Computed values

Formula, Symmetry, Case, Functional, Remark, Result
BaZrGeO5, C2/c, -, N12-SX, -, theoretical smallest direct gap 5.558 eV; median ħω of optical transitions 11.36 eV
Pt2Ni3Al5, C2/m, +3% biaxial strain parallel to (001), hybrid DFT (HSE06), -, average volume per atom 13 Å3/atom
TiWCoCu, Pm, -, SevenNet-0 (machine-learned potential), doubtful: it relaxed to a cell whose proportions differ from the given one's by over 8%, enthalpy of formation -0.1 eV per atom
InSnSb, R3m, -, LAK, doubtful: it includes the strain energy of another functional's geometry, enthalpy of formation 0.1 eV per atom